DFT results

With PBE+D3(BJ), we obtain for W2MoReS8 [Pmm2] a lattice constant a of 3.144 Å, a lattice constant b of 12.07 Å, a lattice constant c of 5.453 Å, a density of 7.271 g/cm³, a mean distance to the nearest neighbour of 2.396 Å and a mean distance from W to its 6 nearest neighbours of 2.408 Å.
With r2SCAN, we obtain for Ga substituting for Si (site 2 of 4) in Si [C2/m] (3.12% Ga) a lattice constant a of 13.91 Å, a lattice constant b of 3.836 Å, a lattice constant c of 6.335 Å, a mean distance from the doped site to its 4 nearest neighbours of 2.423 Å and a change in volume per atom of 0.402 %.
With r2SCAN, we obtain for Al2AsSb [Cm] a lattice constant a of 7.262 Å, a lattice constant b of 4.193 Å, a lattice constant c of 13.94 Å, a density of 3.983 g/cm³, a mean distance to the nearest neighbour of 2.529 Å and a mean distance from Al to its 4 nearest neighbours of 2.571 Å.
With r2SCAN, we obtain for the S(O) defect (site 2 of 3) in beta-Li3PO4 [Pmn2_1] (1 in 16) a lattice constant a of 6.174 Å, a lattice constant b of 5.322 Å, a lattice constant c of 4.902 Å, a mean distance from the doped site to its nearest neighbour of 1.989 Å and a change in volume per atom of 5.771 %.